[r²SCAN] Li3 Sc3 Se8 Ti1 (R3̄m, no. 166): E(VB) − E(VB−1) = 0.00 eV
[r2SCAN+rVV10] Au1 Cl3 Cs4 (Cmmm, no. 65): E(VB) − E(VB−1) = 0.98 eV
[r²SCAN] La2Zr2O7 (C2/m): E(VB) − E(VB−1) = 0.07 eV
[r²SCAN] Bi5TiNbWO15 (C2): E(VB) − E(VB−1) = 0.15 eV
[r2SCAN+rVV10] Hg₃(BO₃)₂ (mercury(II) orthoborate) (R3̄c, no. 167): E(VB) − E(VB−1) = 0.00 eV
[r2SCAN+rVV10] ScInSnCl6 (P312): E(VB) − E(VB−1) = 0.85 eV
[r2SCAN+rVV10] C₄H₁₄CaN₂O₇ (P1̄, no. 2): E(VB) − E(VB−1) = 0.00 eV
[r²SCAN] Mg1 S4 Zn3 (I4̄2m, no. 121): E(VB) − E(VB−1) = 0.00 eV
[r2SCAN+rVV10] BaCu2SnSe4 (Ama2): E(VB) − E(VB−1) = 0.01 eV
[r2SCAN+rVV10] C₁₁H₁₇NO₄ (Cc, no. 9): E(VB) − E(VB−1) = 0.00 eV
[r²SCAN] In2 Na3 O6 Y1 (C2/m, no. 12): E(VB) − E(VB−1) = 0.00 eV
[r²SCAN] Cs1 Nb1 O8 V2 (P2₁/m, no. 11): E(VB) − E(VB−1) = 0.00 eV
[r²SCAN] K1 O3 Rb1 Se1 (P3̄m1, no. 164): E(VB) − E(VB−1) = 0.02 eV
[r²SCAN] Ca5As3H (P63/mcm): E(VB) − E(VB−1) = 1.48 eV
[r2SCAN+rVV10] Br7 Sb3 Se1 (P3m1, no. 156): E(VB) − E(VB−1) = 0.12 eV
[r2SCAN+rVV10] Bi5 Cu2 K3 S10 (Pnnm, no. 58): E(VB) − E(VB−1) = 0.00 eV
[r²SCAN] Ba2 F7 La1 (P2₁/c, no. 14): E(VB) − E(VB−1) = 0.00 eV
[r2SCAN+rVV10] KYCdSe3 (Cmcm): E(VB) − E(VB−1) = 0.00 eV
[r²SCAN] La4 O7 Pd1 (C2/m, no. 12): E(VB) − E(VB−1) = 0.09 eV
[r²SCAN] Cs2 H6 Na1 Rh1 (P3̄m1, no. 164): E(VB) − E(VB−1) = 0.00 eV
[r2SCAN+rVV10] As1 Br1 Cd3 I2 (Pm, no. 6): E(VB) − E(VB−1) = 0.16 eV
[r2SCAN+rVV10] Br3 Cl1 Cs2 Mg1 (Immm, no. 71): E(VB) − E(VB−1) = 0.03 eV
[r2SCAN+rVV10] H3 O5 Tc1 (P1, no. 1): E(VB) − E(VB−1) = 0.04 eV
[r²SCAN] Ca1 La2 O4 (Fd3̄m, no. 227): E(VB) − E(VB−1) = 0.00 eV
[r²SCAN] Cs₂Ru(NO)Cl₅·2H₂O (P2₁/c, no. 14): E(VB) − E(VB−1) = 0.00 eV
[r²SCAN] Ca₂UO₅ (dicalcium uranate) (P2₁/c, no. 14): E(VB) − E(VB−1) = 0.00 eV
[r²SCAN] Be1 Ca2 P2 (Cmc2₁, no. 36): E(VB) − E(VB−1) = 0.64 eV
[r²SCAN] Ba3 In2 O16 P4 (P2₁/c, no. 14): E(VB) − E(VB−1) = 0.00 eV
[r2SCAN+rVV10] BaSn3S6 (P21/m): E(VB) − E(VB−1) = 0.00 eV
[r²SCAN] ZnGaON (Pca21): E(VB) − E(VB−1) = 0.00 eV
[r2SCAN+rVV10] Cd1 Cl6 Rb4 (R3̄c, no. 167): E(VB) − E(VB−1) = 0.00 eV
[r²SCAN] N1 O1 Sr1 Y1 (Pbcm, no. 57): E(VB) − E(VB−1) = 0.19 eV